Within N12-SX, the ordered Sc2S2.5Se0.5 (010) surface [C2/m, monoclinic] (3.7 Å thick layer) is found to have a calculated Eg (direct) of 2.692 eV.
Within r²SCAN, the Al3BNP3 (010) surface [Cm, monoclinic] (5.2 Å thick layer) is found to have a calculated Eg (direct) of 0.474 eV.
14H-PbI2 [P3m1, trigonal] was studied in HISS, where its calculated Eg (direct) equals 3.147 eV. Measurements on PbI2 (P-3m1) find a band gap of 2.4 eV.
Within HSE06, a slab cut parallel to the (11-20) plane of ordered Hg0.5Zn0.5S (~8 Å thick, indexed on the ordered crystal's axes, outermost S replaced by Se) is found to have a calculated Eg (direct) of 2.375 eV.
Within HISS, the (11-20) surface of Cd4Se3Te [R3m] (6.6 Å film) is found to have a calculated Eg (direct) of 2.560 eV.
A slab cut parallel to the (100) plane of TiGeO4 (thickness ≈ 9 Å, indices referred to the ordered cell) was studied in HSE06, where its calculated Eg (direct) equals 4.423 eV.
Within HSE06+D3, a sheet of Ge2PtSe2Te2 [C2/m] (1 layer) is found to have a calculated Eg (direct) of 1.645 eV.
An ultrathin sheet of SnW4S10 [Cm, monoclinic] (1-layer-thick film) was studied in GAM, where its calculated Eg (direct) equals 0.209 eV.
HfPtS3Se [Pm] was studied in MS-PBEl, where its calculated Eg (direct) equals 1.268 eV.
Within sX-LDA, the (100) surface of Sr3AsBi [Pmmn] (9.6 Å film) is found to have a calculated Eg (direct) of 0.581 eV.
Within HSE06, a (001) film of Sr2Sn (about 10 Å thick, with Ba for the outermost Sr) is found to have a calculated Eg (direct) of 0.481 eV.
Within HISS, the (010) surface of RhNbO4 [P2/c] (11.4 Å film) is found to have a calculated Eg (direct) of 3.415 eV.
Within r²SCAN, the Hg4MgSeTe4 (100) surface [Imm2, orthorhombic] (6.8 Å thick layer) is found to have a calculated Eg (direct) of 1.039 eV.
the ScY4Sb5 (100) surface [I4/m, tetragonal] (9.6 Å thick layer) was studied in HSE06, where its calculated Eg (direct) equals 0.584 eV.
Within HSE06+D3(BJ), an ultrathin sheet of Sb2SSeTe [C2/m, monoclinic] (2 ML) is found to have a calculated Eg (direct) of 0.592 eV.
the AlGa2InO6 (110) surface [C2/c, monoclinic] (13.0 Å thick layer) was studied in PBEsol, where its calculated Eg (direct) equals 1.981 eV.